Computed values

formula  symmetry  case  functional  remark  result
rhombohedral magnesium hafnate  #148  neutral Mg antisite on the Hf site (MgHf), simulation box of 70 atoms  r²SCAN+D3(BJ)-ATM  -  net spin magnetic moment per cell 2 μB; maximum site-projected spin moment 0.384 μB
Sr2Au4Ge3As  P-4m2  -  rev-vdW-DF2  -  average DOS within approximately ±0.4 eV of the Fermi level 0.376 states/eV per atom
orthorhombic Ba2Au5Ag5  #47  Cs-on-Ba substitution (CsBa) (next to 12 Ag and 6 Au), substitution level 1/4  MS-PBEl  doubtful: it includes the strain energy of another functional's geometry  substitutional energy 2.05 eV
Y4RuIr  C2/c  Au substituting for Ir, 1 in 4  r²SCAN+SOC  -  average DOS within approximately ±0.4 eV of the Fermi level 0.811 states/eV per atom
hexagonal Mg2PtSn (0001)  #194  12.6 Å thick  hybrid DFT (HSE06)  doubtful  vacuum work function 2.64 eV
monoclinic MoWCo3Pt4  #8  -  PET-OMat-S (machine-learned potential)  -  volume 13.9 Å³/atom
triclinic ordered Sr0.5Ca0.5Ge2O5  #1  -  DSH  -  median ħω of optical transitions 13.39 eV
trigonal NbW3S7Te  #156  neutral S monovacancy (VS) (site 1 of 7), relative to the pure elements, supercell of 36 atoms  DFT (LDA)  doubtful: it includes the strain energy of another functional's geometry  formation energy E_f 4.36 eV
CaPtAl2  -  film with its surfaces parallel to the (11-20) planes, film thickness ~9 Å, plane indexed on the ordered lattice, Ga replacing the outermost Al atoms  DFT-PBEsol  -  average DOS within approximately ±0.2 eV of the Fermi level 0.475 states/eV per atom
InSbGeTe4  R3m  sheet, 1 layer  DFT (r2SCAN)  doubtful  ionization energy 5.47 eV
rhombohedral ordered Sn0.25Ge0.75  #166  -  DFT (r2SCAN)  -  lattice parameter along the a axis 4.181 Å; unit cell dimension c 40.96 Å
orthorhombic Ti2BN  #63  neutral B antisite on the N site (BN), simulation box of 32 atoms  DFT (r2SCAN)  -  average nearest-neighbor outward relaxation at the defect site 0.031 Å; maximum host-atom displacement Δr_max 0.088 Å
monoclinic TaTe2Br2 (010)  #12  12.5 Å thick  DFT (r2SCAN)  -  average DOS within approximately ±0.2 eV of the Fermi level 0.362 states/eV per atom
InSbSe  -  Te substituting for Sb (site 2 of 2) in a sheet, 1 in 12  SG4  doubtful  vacuum work function 3.66 eV
SrY2S3  P-3m1  -  DFT-PBEsol  -  B0 83 GPa
tetragonal cesium silver indium chloride  #139  S-on-Cl substitution (SCl), substitution level 1/18  hybrid DFT (HSE06)  -  substitutional energy 3.11 eV